PBEsol predicts that Sc2V3O8 (C2/m) has a net magnetic moment μ of 0.38 μB/atom.